DFT results

[r²SCAN] Sc4InN5(010) surface (Immm), 4.5 Å slab: electron affinity (EA) = 2.5 eV
[GGA-PBEsol] chalcopyrite CuInSe2(110) surface, 4.1 Å slab: calculated energy gap = 1.3 eV; vs experimental value: bulk CuInSe2 (I-42d): band gap = 1.04 eV (298 K)
[GGA-PBEsol] SiGe (P3m1), neutral Ge-site vacancy (next to 4 Ge), supercell size: 24 atoms, chemical potential limit: Ge-rich (remark: doubtful: it includes the strain energy of another functional's geometry): ΔEf = 2.6 eV
[vdW-DF2] LiFeI4 (C2/m): electronic density of states near the Fermi level (within about 0.2 eV) = 0.834 states/eV per atom, electron spin polarization in an energy window around EF = -10.22 %, highest spin moment of any atom = 3.507 μB